{"formula": "hexagonal ruthenium metal", "sg": "P6₃/mmc, No. 194", "case": "cleavage fracture on a (0001) plane decorated with Ta_Ru substitutional defects, Ta coverage 3.95 atoms nm⁻² or 1 per 4 primitive 1×1 cells, no net cell charge, cleavage through a 2.13 Å interlayer gap, Ta on the relaxed free surface after separation", "xc": "r2SCAN meta-GGA", "work function (of the face with Ta) [eV]": 4.96}
{"formula": "hexagonal cobalt", "sg": "P6₃/mmc, No. 194", "case": "(101̄1)-oriented surface, unreconstructed, terrace cut so that the smaller interplanar distance is outermost", "experiment": "Co (hcp, P63/mmc): work function 5 eV", "xc": "DFT (PBEsol)", "remark": "not checked against measurements", "work function [eV]": 4.96}